DFT results

Ag2TeS in Cmc21, (110) surface, 4.1 Å film | DFT-PBEsol | mean distance to the nearest neighbour: 2.413 Å | distance between the film's outermost nuclei: 3.191 Å | shortest distance between two atoms: 2.364 Å
francium copper oxide FrCuO2 in No. 63, (100) surface, 11.0 Å slab | hybrid DFT (HSE06) | mean distance to the nearest neighbour: 2.096 Å | distance between the film's outermost nuclei: 8.551 Å | shortest distance between two atoms: 1.811 Å